First-principles data

Compound & Case & Functional & Remark & E$_{th}$ (thermochemical, 0 K) [eV] \\
\hline
electron-induced heterolytic cleavage WCl$_{2}$ → WCl⁺ + Cl⁻ in the gas phase & - & CCSD(T)//ωB97X-D3(BJ) & not checked against measurements; a ground state's spin is unsure & 8.87 \\
gas-phase dissociative electron attachment e⁻ + NbO(OMe) → Nb(OMe) + O⁻ & - & PBE0-D3(BJ)//ωB97X-D3(BJ) & not checked against measurements & 5.90 \\
the gas-phase dissociative ionization e⁻ + Ir(EtCp)(C2H4)2 → Ir(EtCp)(C2H4)⁺ + C2H4 + 2 e⁻ & - & ωB97M-V//ωB97X-D3(BJ) & not checked against measurements & 8.73 \\
gas-phase dissociative ionization e⁻ + (SiMeCl2)2 → CH3SiCl2SiCl2⁺ + CH3 + 2 e⁻ & parent molecule: 1,1,2,2-tetrachloro-1,2-dimethyldisilane & PBE0-D3(BJ)//ωB97X-D3(BJ) & not checked against measurements & 11.02 \\
the gas-phase dissociative electron attachment e⁻ + SiH(NSi2H6) → Si(NSi2H6) + H⁻ & - & PBE0-D3(BJ)//ωB97X-D3(BJ) & not checked against measurements & 2.45 \\
gas-phase ion-pair formation e⁻ + Si(OtBu)3 → Si(OtBu)2⁺ + OtBu⁻ + e⁻ & - & r²SCAN-D4//ωB97X-D3(BJ) & not checked against measurements & 8.93 \\
MoOCl⁺ formation from gas-phase MoO$_{2}$Cl (e⁻ + MoO$_{2}$Cl → MoOCl⁺ + O + 2e⁻) & - & r²SCAN-D4//ωB97X-D3(BJ) & not checked against measurements & 14.83 \\
gas-phase dissociative ionization e⁻ + SnMeI3 → SnMeI2 + I⁺ + 2 e⁻ & - & r²SCAN-D4//ωB97X-D3(BJ) & not checked against measurements & 12.83 \\
dissociative electron attachment to gas-phase PbCl$_{4}$ yielding Cl⁻ and PbCl$_{3}$ & - & B2GP-PLYP-D3(BJ)//ωB97X-D3(BJ) & not checked against measurements & -1.06 \\
the gas-phase dissociative electron attachment e⁻ + HfCp2Me → HfCpMe + Cp⁻ & - & r²SCAN-D4//ωB97X-D3(BJ) & not checked against measurements & 2.96 \\
the gas-phase dissociative electron attachment e⁻ + SiHCl2 → SiCl2 + H⁻ & - & B2GP-PLYP-D3(BJ)//ωB97X-D3(BJ) & not checked against measurements & 1.48 \\
gas-phase ion-pair formation e⁻ + S(OH)(OiPr) → S(OH)⁻ + OiPr⁺ (rearranged) + e⁻ & - & r²SCAN-D4//ωB97X-D3(BJ) & not checked against measurements & 6.84 \\
reaction CH2(SiCl3)2(g) + e⁻ → SiCl3CHSiCl3⁻(g) + H(g) & parent molecule: bis(trichlorosilyl)methane & ωB97M-V//ωB97X-D3(BJ) & not checked against measurements & 0.79 \\
the gas-phase dissociative ionization e⁻ + PCl2(NCO) → PCl2 + NCO⁺ + 2 e⁻ & - & B2GP-PLYP-D3(BJ)//ωB97X-D3(BJ) & not checked against measurements & 15.35 \\
the gas-phase dissociative electron attachment e⁻ + GeHMeCl → GeHCl + CH3⁻ & - & CCSD(T)//ωB97X-D3(BJ) & not checked against measurements & 1.70 \\
HfH$_{2}$Cl⁺ formation from gas-phase HfH$_{3}$Cl (e⁻ + HfH$_{3}$Cl → HfH$_{2}$Cl⁺ + H + 2e⁻) & - & B2GP-PLYP-D3(BJ)//ωB97X-D3(BJ) & not checked against measurements & 10.68 \\
the gas-phase dissociative ionization e⁻ + CoOCl2 → CoCl2 + O⁺ + 2 e⁻ & - & CCSD(T)//ωB97X-D3(BJ) & not checked against measurements; a large triples correction & 15.51 \\
the gas-phase dissociative ionization e⁻ + SnCl3(OiPr) → SnCl3 + OiPr⁺ (rearranged) + 2 e⁻ & - & B2GP-PLYP-D3(BJ)//ωB97X-D3(BJ) & not checked against measurements & 8.82 \\
gas-phase dissociative electron attachment e⁻ + BCl(NEtMe) → BCl + NEtMe⁻ & - & ωB97M-V//ωB97X-D3(BJ) & not checked against measurements & 2.96 \\
gas-phase dissociative ionization e⁻ + W(O)Me2 → WMe2 + O⁺ + 2 e⁻ & - & B2GP-PLYP-D3(BJ)//ωB97X-D3(BJ) & not checked against measurements; a ground state's spin is unsure & 21.51 \\
gas-phase dissociative ionization e⁻ + AsCl2(NHMe) → AsCl2 + NHMe⁺ (rearranged) + 2 e⁻ & - & CCSD(T)//ωB97X-D3(BJ) & not checked against measurements & 8.79 \\
dissociative electron attachment to gas-phase HfF$_{3}$Cl yielding Cl⁻ and HfF$_{3}$ & - & CCSD(T)//ωB97X-D3(BJ) & not checked against measurements & 1.76 \\
the gas-phase dissociative ionization e⁻ + Mg(thd) → Mg⁺ + thd + 2 e⁻ & thd: 2,2,6,6-tetramethyl-3,5-heptanedionato & B2GP-PLYP-D3(BJ)//ωB97X-D3(BJ) & not checked against measurements & 11.10 \\
electron-induced heterolytic cleavage MoOCl$_{2}$ → MoCl$_{2}$⁺ + O⁻ in the gas phase & - & B2GP-PLYP-D3(BJ)//ωB97X-D3(BJ) & not checked against measurements & 14.07 \\
ionizing electron collision with gas-phase CF$_{3}$OCF=CF$_{2}$ that yields the CF$_{2}$OCFCF$_{2}$ cation, a neutral F atom and 2 free electrons & parent molecule: perfluoro(methyl vinyl ether) & PBE0-D3(BJ)//ωB97X-D3(BJ) & - & 13.25 \\
gas-phase EI fragmentation pathway GeF(OH) + e⁻ → [GeF]⁺ + OH + 2e⁻ & - & CCSD(T)//ωB97X-D3(BJ) & not checked against measurements & 12.15 \\
electron-induced heterolytic cleavage MoOFCl → MoOCl⁺ + F⁻ in the gas phase & - & CCSD(T)//ωB97X-D3(BJ) & not checked against measurements; some of this molecule's thresholds have a large triples correction & 10.59 \\
gas-phase dissociative electron attachment e⁻ + SiMe2(OH) → SiMe(OH) + CH3⁻ & - & B2GP-PLYP-D3(BJ)//ωB97X-D3(BJ) & not checked against measurements & 2.27 \\
gas-phase ion-pair formation e⁻ + ZnEt2(py) → ZnEt(py)⁺ + C2H5⁻ + e⁻ & py: pyridine & PBE0-D3(BJ)//ωB97X-D3(BJ) & not checked against measurements & 7.66 \\
Cl atom elimination from ZnCl$_{2}$(CO) upon gas-phase electron capture to leave the ZnCl(CO)⁻ anion & - & B2GP-PLYP-D3(BJ)//ωB97X-D3(BJ) & not checked against measurements & 2.29 \\
F⁺ fragment ion production via e⁻ + SiF$_{2}$(NH$_{3}$) → SiF(NH$_{3}$) + F⁺ + 2e⁻ in the gas phase & - & r²SCAN-D4//ωB97X-D3(BJ) & not checked against measurements & 23.89 \\
the gas-phase dissociative ionization e⁻ + SiH3Me → SiH2Me + H⁺ + 2 e⁻ & - & CCSD(T)//ωB97X-D3(BJ) & not checked against measurements & 17.54 \\